DFT results

DFT-PBEsol gives ordered PbSe0.8Te0.2 in R3m (on the lattice of Hg5Se4Te) (remark: without LO-TO splitting) a highest phonon wavenumber at q = 0 (without LO–TO splitting) of 189 cm-1. vdW-DF-cx predicts that CuRu2Nb in Fm-3m has an atomic volume of 14 Å³/atom. RPA@r2SCAN predicts that BiScCsH in P3m1 has a formation energy from the elements of -0.5 eV per atom. DFT-PBEsol gives ZnAg2SiSSe3 in Cm a reciprocal of the direction-averaged inverse hole effective mass of 0.696 m_e. DFT-PBEsol predicts that Al3AsSb2 in P3m1 (at 0.5 GPa) has a lowest q = 0 optical phonon frequency ν_opt (minus sign if imaginary) of 43.64 cm-1, an average lattice thermal conductivity at 300 K of 26.94 W/m-K, a lattice contribution to the thermal conductivity normal to the c axis at 300 K of 28.51 W/m-K, a c-axis component of the lattice thermal conductivity tensor at 300 K of 23.81 W/m-K and an isotopically pure lattice thermal conductivity κ_pure at 300 K, averaged over x, y and z of 27.34 W/m-K. PET-OMat-S (machine-learned potential) gives ordered Ba0.5Ca0.5Si2 in I-4m2 an atomic volume of 23 Å³/atom. DFT-PBEsol predicts that Ag3Pt5 in Cmmm has an atomic volume of 15 Å³/atom. DFT-r2SCAN gives Pt4VMnHf2 in Cmmm a net magnetization of 0.8 μ_B/atom. r2SCAN+rVV10 predicts that Mn2IrIn in F-43m (remark: not the ground state) has an atomic volume of 16 Å³/atom. DFT-HSE06 gives PtTa5 in Cmmm (remark: without LO-TO splitting) a highest phonon wavenumber at q = 0 (without LO–TO splitting) of 184 cm-1. DFT-PBEsol gives Al2Ni3Co in P2/m a formation energy from the elements of -0.4 eV per atom. AM05 gives Sr3In2As4 in C2/m (remark: doubtful: it includes the strain energy of another functional's geometry) a formation energy from the elements of -0.9 eV per atom.